First-principles data

C₁₂H₈Br₂O₄S₂ (C2/c, monoclinic); r2SCAN+rVV10 shifted to the HSE06 gap; refractive index at 589 nm for light polarized nearly perpendicular to the ab plane: 1.97; nb(589 nm): 2.06; index of refraction at 589 nm along a principal axis tilted 9° from a: 2.15
Na₃La₂TmTe₆ (C2/m, monoclinic); r2SCAN+rVV10 shifted to the HSE06 gap; RI (λ = 589 nm, ⊥ ab plane): 2.74; nb(589 nm): 2.99; real part of the refractive index for E ∥ a at 589 nm: 2.99
diarsenic triselenide (C2/m, monoclinic); r2SCAN+rVV10 shifted to the HSE06 gap; index of refraction at 589 nm along a principal axis tilted 10° from a: 4.20; nb(589 nm): 5.49; refractive index at 589 nm at 15° to the c axis: 5.23; vs experiment: As2Se3 (amorphous): refractive index 2.81 (at 1560 nm, fiber core glass)
RbLiMnCl₄ (P2₁/m, monoclinic); r2SCAN+U+rVV10 shifted to the HSE06 gap; nb(589 nm): 1.70; index of refraction at 589 nm along a principal axis tilted 35° from a: 1.71; refractive index at 589 nm at 44° to the c axis: 1.73
FrNdCdSe₃ (Cmcm, orthorhombic); r2SCAN+rVV10 shifted to the HSE06 gap; real part of the refractive index for E ∥ a at 589 nm: 2.53; nb(589 nm): 2.39; refractive index at 589 nm for light polarized along c: 2.54
KLi₂Bi (Pmmn, orthorhombic); r2SCAN+rVV10 shifted to the HSE06 gap; real part of the refractive index for E ∥ a at 589 nm: 3.20; nb(589 nm): 3.21; refractive index at 589 nm for light polarized along c: 3.56
MnSbO₂(PO₄) (Pbcn, orthorhombic); r2SCAN+U shifted to the HSE06 gap; real part of the refractive index for E ∥ a at 589 nm: 1.89; nb(589 nm): 1.89; refractive index at 589 nm for light polarized along c: 1.90
Cu₃MoO₃F₃ (R3, rhombohedral); r2SCAN shifted to the HSE06 gap; n(E ⊥ c) at 589 nm: 4.41; refractive index at 589 nm for light polarized along c: 3.24
RbMo(SO₄)₂ (P-3, trigonal); r2SCAN+U shifted to the HSE06 gap; n(E ⊥ c) at 589 nm: 1.69; refractive index at 589 nm for light polarized along c: 1.70
NaIrIO₆ (P312, trigonal); r2SCAN shifted to the HSE06 gap; n(E ⊥ c) at 589 nm: 2.27; refractive index at 589 nm for light polarized along c: 1.97
Cs₄NdAc₃S₈ (R-3m, rhombohedral); r2SCAN+rVV10 shifted to the HSE06 gap; n(E ⊥ c) at 589 nm: 2.21; refractive index at 589 nm for light polarized along c: 2.13
ZnGa2Te2Se2 (C2); r2SCAN+rVV10 shifted to the HSE06 gap; nb(589 nm): 3.14; refractive index at 589 nm for light polarized nearly perpendicular to the ab plane: 3.15; index of refraction at 589 nm along a principal axis tilted 7° from a: 3.26